Calculated properties

HSE predicts that an O vacancy (charge +1; the missing O was bonded to 3 In; nearest metals In at 1.9 Å, In at 2.0 Å, In at 2.9 Å, In at 3.6 Å and In at 3.7 Å) in amorphous In2O3 (remark: not checked against measurements; a learned potential made the glass; it may ionize in a larger cell) has an energy measured from the midpoint of the two neighbouring charge states' energies (never thermodynamically stable if positive) of 0.56 eV.
HSE predicts that an O vacancy holding one H (charge 0; as H on metal; the missing O was bonded to 2 In and 1 Zn; nearest metals Zn at 1.9 Å, In at 2.2 Å, In at 2.2 Å, In at 3.2 Å and Zn at 3.2 Å) in low-density non-crystalline InGaZnO4 (mass density 5.53 g/cm³) (remark: not checked against measurements; a learned potential made the glass; it may ionize in a larger cell) has an energy measured from the midpoint of the two neighbouring charge states' energies (never thermodynamically stable if positive) of 0.07 eV.
HSE gives an O vacancy (charge +1; the missing O was bonded to 1 In and 2 Ga; nearest metals Ga at 1.6 Å, Ga at 2.0 Å, In at 2.5 Å, Zn at 3.4 Å and Zn at 3.5 Å) in amorphous multicomponent oxide with In, Ga and Zn cations in a mole ratio of 2:1:2 (remark: not checked against measurements; a learned potential made the glass; the structure isn't a minimum in HSE06; it may ionize in a larger cell) an energy measured from the midpoint of the two neighbouring charge states' energies (never thermodynamically stable if positive) of 0.78 eV.
HSE predicts that an O vacancy holding two H (charge +1; as two H on metals; the missing O was bonded to 1 In and 3 Zn; nearest metals Zn at 1.7 Å, In at 1.9 Å, Zn at 2.2 Å, Zn at 2.7 Å and In at 3.2 Å) in amorphous In-Zn oxide (In:Zn = 1:2) (remark: not checked against measurements; a learned potential made the glass) has an energy measured from the midpoint of the two neighbouring charge states' energies (never thermodynamically stable if positive) of 2.09 eV.
HSE gives an O vacancy (charge +1; the missing O was bonded to 1 In, 1 Ga and 2 Zn; nearest metals Ga at 1.8 Å, In at 2.3 Å, Zn at 2.3 Å, Zn at 2.5 Å and Zn at 3.4 Å) in amorphous multicomponent oxide with In, Ga and Zn cations in a mole ratio of 4:1:1 (remark: not checked against measurements; a learned potential made the glass; it may ionize in a larger cell) an energy measured from the midpoint of the two neighbouring charge states' energies (never thermodynamically stable if positive) of 0.57 eV.
HSE predicts that an O vacancy (charge +1; the missing O was bonded to 2 Ga and 2 Zn; nearest metals Ga at 1.7 Å, Zn at 2.4 Å, Zn at 2.7 Å, Ga at 2.9 Å and Zn at 3.3 Å) in amorphous ternary oxide containing gallium and zinc in a mole ratio of 1 to 2 (remark: not checked against measurements; a learned potential made the glass; it may ionize in a larger cell) has an energy measured from the midpoint of the two neighbouring charge states' energies (never thermodynamically stable if positive) of 0.10 eV.
HSE gives an O vacancy (charge +1; the missing O was bonded to 3 Ga; nearest metals Ga at 1.7 Å, Ga at 2.1 Å, Ga at 2.4 Å, Ga at 3.4 Å and In at 3.6 Å) in amorphous multicomponent oxide with In, Ga and Zn cations in a mole ratio of 1:4:1 (remark: not checked against measurements; a learned potential made the glass) an energy measured from the midpoint of the two neighbouring charge states' energies (never thermodynamically stable if positive) of 0.82 eV.
HSE gives an O vacancy (charge +1; the missing O was bonded to 2 In and 2 Zn; nearest metals In at 2.0 Å, Zn at 2.0 Å, In at 2.5 Å, Zn at 2.7 Å and Zn at 3.1 Å) in amorphous multicomponent oxide with In, Ga and Zn cations in a mole ratio of 5:1:6 (remark: not checked against measurements; a learned potential made the glass; it may ionize in a larger cell) an energy measured from the midpoint of the two neighbouring charge states' energies (never thermodynamically stable if positive) of 0.07 eV.
HSE predicts that an O vacancy holding two H (charge +1; as H2; the missing O was bonded to 1 In and 2 Ga; nearest metals Ga at 1.9 Å, Ga at 2.2 Å, In at 2.4 Å, Ga at 3.3 Å and Ga at 3.6 Å) in amorphous ternary oxide containing indium and gallium in a mole ratio of 1 to 5 (remark: not checked against measurements; a learned potential made the glass) has an energy measured from the midpoint of the two neighbouring charge states' energies (never thermodynamically stable if positive) of 1.89 eV.
HSE predicts that an O vacancy (charge +1; the missing O was bonded to 1 In and 2 Ga; nearest metals Ga at 1.8 Å, In at 2.1 Å, Ga at 2.6 Å, Ga at 3.4 Å and Ga at 3.7 Å) in amorphous multicomponent oxide with In, Ga and Zn cations in a mole ratio of 2:3:1 (remark: not checked against measurements; a learned potential made the glass) has an energy measured from the midpoint of the two neighbouring charge states' energies (never thermodynamically stable if positive) of 0.86 eV.
HSE predicts that an O vacancy (charge +1; the missing O was bonded to 4 In; nearest metals In at 1.9 Å, In at 2.1 Å, In at 2.4 Å, In at 2.9 Å and In at 3.7 Å) in amorphous ternary oxide containing indium and zinc in a mole ratio of 5 to 1 (remark: not checked against measurements; a learned potential made the glass; it may ionize in a larger cell) has an energy measured from the midpoint of the two neighbouring charge states' energies (never thermodynamically stable if positive) of 0.47 eV.
HSE gives an O vacancy (charge +1; the missing O was bonded to 1 In, 2 Ga and 1 Zn; nearest metals Ga at 1.8 Å, In at 2.4 Å, Ga at 2.4 Å, Zn at 2.4 Å and Ga at 3.5 Å) in amorphous multicomponent oxide with In, Ga and Zn cations in a mole ratio of 1:2:1 (remark: not checked against measurements; a learned potential made the glass) an energy measured from the midpoint of the two neighbouring charge states' energies (never thermodynamically stable if positive) of 0.54 eV.
HSE gives an O vacancy holding two H (charge +1; as two H on metals; the missing O was bonded to 2 Ga and 1 Zn; nearest metals Ga at 2.0 Å, Zn at 2.0 Å, Ga at 2.4 Å, Zn at 3.1 Å and Ga at 3.2 Å) in amorphous ternary oxide containing gallium and zinc in a mole ratio of 1 to 1 (remark: not checked against measurements; a learned potential made the glass; the structure isn't a minimum in HSE06) an energy measured from the midpoint of the two neighbouring charge states' energies (never thermodynamically stable if positive) of 1.99 eV.
HSE predicts that an O vacancy (charge +1; the missing O was bonded to 2 In and 1 Ga; nearest metals In at 1.9 Å, In at 2.0 Å, Ga at 2.3 Å, Ga at 3.6 Å and Ga at 3.6 Å) in amorphous ternary oxide containing indium and gallium in a mole ratio of 1 to 1 (remark: not checked against measurements; a learned potential made the glass) has an energy measured from the midpoint of the two neighbouring charge states' energies (never thermodynamically stable if positive) of 0.16 eV.
HSE gives an O vacancy (charge +1; the missing O was bonded to 3 Ga; nearest metals Ga at 1.8 Å, Ga at 1.9 Å, Ga at 2.9 Å, Zn at 3.7 Å and Ga at 3.7 Å) in amorphous ternary oxide containing gallium and zinc in a mole ratio of 5 to 1 (remark: not checked against measurements; a learned potential made the glass) an energy measured from the midpoint of the two neighbouring charge states' energies (never thermodynamically stable if positive) of 0.26 eV.
HSE gives an O vacancy (charge +1; the missing O was bonded to 3 Ga; nearest metals Ga at 1.5 Å, Ga at 2.2 Å, Ga at 2.6 Å, Zn at 3.3 Å and Ga at 3.3 Å) in amorphous Ga-Zn oxide (Ga:Zn = 2:1) (remark: not checked against measurements; a learned potential made the glass) an energy measured from the midpoint of the two neighbouring charge states' energies (never thermodynamically stable if positive) of 0.49 eV.